Calculated properties

A C atom (in C4H9O; bonded to O and 3 C) of reacted tBuOH (split into C4H9O (on Hf) and H (on O)) on bare monoclinic HfO2(-111) (coverage 0.76 per nm²) was studied in r2SCAN+rVV10 (remark: other products may be lower), where its interatomic distance between bonded C and O atoms equals 1.41 angstrom, its length of the C–C bond equals 1.53 angstrom and its Δz above the uppermost heavy atom of the adsorbate-free surface equals 1.9 angstrom.
Within r2SCAN+rVV10, a C atom (in C5H7O2; bonded to O and 2 C; one of 2 alike) of reacted acetylacetone (enol) (split into C5H7O2 (on Sn) and H (on O)) on clean rutile SnO2(110) surface (areal coverage of 0.78 per square nanometer) (remark: other products may be lower) is found to have an interatomic distance between bonded C and O atoms of 1.30 angstrom, a shortest C–C bond length of 1.39 angstrom, a d_max(C–C) of 1.49 angstrom and a Δz above the uppermost heavy atom of the adsorbate-free surface of 1.5 angstrom.
A C atom (in C12H9Co2O6; bonded to O and Co, and to Pt of the surface; one of 4 alike) of reacted dicobalt hexacarbonyl tert-butylacetylene (split into C12H9Co2O6 (on Pt) and H (on Pt)) on bare (111)-oriented platinum surface (areal coverage of 0.94 per square nanometer) was studied in r2SCAN+rVV10 (remark: other products may be lower), where its interatomic distance between bonded C and O atoms equals 1.17 angstrom, its interatomic distance between bonded C and Co atoms equals 1.88 angstrom, its C–Pt bond length to the surface equals 1.99 angstrom and its Δz above the uppermost heavy atom of the adsorbate-free surface equals 2.1 angstrom.
Within r2SCAN+rVV10, a C atom (in CO; bonded to O, and to Al of the surface) of reacted CO2 (split into O (on Al) and CO (on Al)) on bare (111)-oriented aluminum surface (areal coverage of 0.91 per square nanometer) (remark: other products may be lower) is found to have an interatomic distance between bonded C and O atoms of 1.14 angstrom, a C–Al bond length to the surface of 2.04 angstrom and a Δz above the uppermost heavy atom of the adsorbate-free surface of 2.2 angstrom.
A C atom (in C5HF6O2; bonded to O and 2 C, and to N of the surface) of reacted hexafluoroacetylacetone (enol) (split into C5HF6O2 (on Ga and N) and H (on N)) on bare GaN(10-10) (coverage 1.01 per nm²) was studied in r2SCAN+rVV10 (remark: other products may be lower), where its interatomic distance between bonded C and O atoms equals 1.38 angstrom, its shortest C–C bond length equals 1.52 angstrom, its d_max(C–C) equals 1.56 angstrom, its C–N bond length to the surface equals 1.53 angstrom and its Δz above the uppermost heavy atom of the adsorbate-free surface equals 1.5 angstrom.
Within r2SCAN+rVV10, a C atom (bonded to O and Co; one of 2 alike) of intact adsorbed CoCp(CO)2 on GaAs(110) (clean surface) (areal coverage of 0.74 per square nanometer) is found to have an interatomic distance between bonded C and O atoms of 1.14 angstrom, an interatomic distance between bonded C and Co atoms of 1.74 angstrom and a Δz above the uppermost heavy atom of the adsorbate-free surface of 2.7 angstrom.
Within r2SCAN+rVV10, a C atom (bonded to O and Co, and to Rh of the surface; one of 3 alike) of intact adsorbed Co(CO)3(NO) on bare Rh(111) (coverage 1.01 per nm²) (remark: at best metastable, as a reacted form is lower) is found to have an interatomic distance between bonded C and O atoms of 1.17 angstrom, an interatomic distance between bonded C and Co atoms of 2.03 angstrom, a C–Rh bond length to the surface of 1.89 angstrom and a Δz above the uppermost heavy atom of the adsorbate-free surface of 2.0 angstrom.
A C–Mg defect pair (C_{O}–Mg_{Zr}) in monoclinic zirconium(IV) oxide (P2_1/c) (defect charge -2, O site with CN = 3, C1 point symmetry) was studied in r2SCAN, where its C–O bond length at the defect equals 1.532 angstrom and its total magnetic moment (spin contribution) equals 0 Bohr magnetons.